DFT results

compound & space group & case & functional & remark & result \\
\hline
a-SiO2 with CH3 bonded to surface Si at 4.1 groups/nm² & - & I atom (bonded to Hf; one of 4 alike) of intact adsorbed HfI4, at a coverage of 0.69/nm² & PBEsol ΔSCF on r2SCAN+rVV10 geometries & not checked against measurements; one small patch, and a learned potential made the glass; at best metastable, as a reacted form is lower & ΔBE(I 3d5/2) vs. I bonded to Hf in HfI4(g) -2.49 eV \\
tetragonal Ti2N (dititanium nitride) & P42/mnm & oxygen trapped by the nitrogen vacancy & RPBE on rescaled r2SCAN geometries & not checked against measurements & log10 of the vacancy-to-host-atom ratio at which half of the oxygen is trapped at 100 °C -22.4; log10 of the vacancy-to-host-atom ratio at which half of the oxygen is trapped at 400 °C -12.4; log10 of the vacancy-to-host-atom ratio at which half of the oxygen is trapped at 800 °C -7.8 \\
Ge(111), with one H on each top Ge atom & - & etch step (*Ge)SiH2F + H(g) → *Ge• + SiH3F(g) (H• breaking the last Si-Ge back bond, from the Si side), 1.25 nm² cell & HSE06-D3(BJ)//r2SCAN+rVV10 & this method missed its lab check on barriers; no saddle was found; semilocal DFT tends to lower or remove radicals' barriers; the barrier from the intact adsorbed state is unknown & overall activation energy (maximum energy rise from any state to any later state, desorption included) 0.29 eV \\
W at the Σ11 (113)[1-10] symmetric tilt grain boundary in fcc Cu & - & 1.18 at/nm² of solute & RPBE & the same calculation in r2SCAN missed its lab check & ΔE_seg of the lowest-energy segregation site vs. the most stable bulk Cu site (negative = favourable) -0.12 eV \\
aqueous-phase scission of the aluminum–antimony bond in Al(OH)2(H2O)-SbH2 (a molecular model for AlSb) by HF & - & 3 additional explicit H₂O, etchant at 1 mol L⁻¹, path starting with binding of the new group at the metal center & ωB97M-V/SMD//B3LYP-D4 & this method missed its lab check; includes the metal's uptake of water; the metal may hold too few waters & electronic energy of the product complex relative to the isolated reactants -165.3 kJ/mol \\
adsorbate-free Si(001)-(2×1) & - & reaction SiHCl3(g) → SiCl3* + H* (dissociative adsorption) at the two atoms of one dimer (bare Si and bare Si), A = 2.36 nm² per surface cell & rev-vdW-DF2//r2SCAN+rVV10 & not checked against measurements & ΔE_ads before reaction (negative if bound) -0.40 eV; reaction energy with the separated reactants as the zero of energy, to the product -2.30 eV \\
amorphous Al2O3/amorphous InGaZn4O7 heterostructure & - & O atom (bonded to 1 Si at 1.68 Å, 1 Ga at 1.90 Å and 1 Zn at 2.07 Å; bonded to the added Si; 3.7 Å into the amorphous InGaZn4O7 from the interface) at Si on Zn's site with added H (charge +3; 2.3 Å into the amorphous InGaZn4O7 from the interface) in a stack & r2SCAN ΔSCF on HSE06 geometries & atoms' shifts narrowly missed their lab check; one small model of the interface; includes a wider rearrangement of the stack & ΔBE(O 1s) vs. the interior mean of defect-free amorphous InGaZn4O7 2.10 eV \\
splitting of an adsorbed N2 molecule into 2 N adatoms on F-precovered Ir(211), F coverage 11.0 nm⁻² & - & in-plane cell area 1.09 nm² & harmonic transition-state theory on optB88-vdW//rev-vdW-DF2 & the same calculation in rev-vdW-DF2 missed its lab check on clean surfaces' barriers; the layer rearranges into a higher form than its reference, and a lower one may exist; the barrier may be too high, as the path starts above the reactants' lowest state & base-10 logarithm of the forward reaction rate constant in s⁻¹ at 200 °C -11.9; base-10 logarithm of the forward reaction rate constant in s⁻¹ at 300 °C -7.8; base-10 logarithm of the forward reaction rate constant in s⁻¹ at 400 °C -4.9; log10 of the reverse reaction rate per site in s⁻¹ at unit coverages and 300 °C 8.6 \\